Calculated properties

Within LDA, arsenic on the tin site (As_{Sn}) in ordered Sn₀.₂₅Ge₀.₃₇₅Si₀.₃₇₅ (Amm2, no. 38) (1 in 8) (remark: doubtful: it includes the strain energy of another functional's geometry) is found to have a substitution energy of 0.27 eV.
Within N12, neutral tin on the platinum site (Sn_{Pt}) in SnPtS₃Se (Cm, no. 8) (36-atom cell, from the pure elements) (remark: doubtful: it includes the strain energy of another functional's geometry) is found to have a defect formation enthalpy ΔHf of -0.28 eV.
Mg2IrAl3 (R-3m) was studied in r2SCAN, where its average DOS within approximately ±0.4 eV of the Fermi level equals 0.349 states/eV per atom.
the (100) LaNiRuGe₂ surface (I-4m2, no. 119) (8.1 Å film) was studied in LDA (remark: doubtful: the cells may differ in a second way, such as a distortion that only some of them made, so their differences needn't come from the stated change), where its average DOS within approximately ±0.2 eV of the Fermi level equals 0.602 states/eV per atom.
Within HSE12, MgAl₂Se₄ (P-42m, no. 111) is found to have a calculated widest band gap in the vicinity of the Fermi level of 3.394 eV and a calculated highest occupied to lowest unoccupied eigenvalue gap of 3.394 eV.
Within SG4, a neutral Mo vacancy in WTiMo2Se8 (Imm2) (24-atom cell) is found to have an average DOS within approximately ±0.4 eV of the Fermi level of 0.500 states/eV per atom.
the (010) ordered PbS₀.₆Te₀.₄ surface (R-3m, no. 166) (4.3 Å film) was studied in LDA, where its electron affinity equals 3.66 eV.
Within MS1, MoAs₂ (Cmc2₁, no. 36) is found to have an average DOS within approximately ±0.2 eV of the Fermi level of 0.162 states/eV per atom.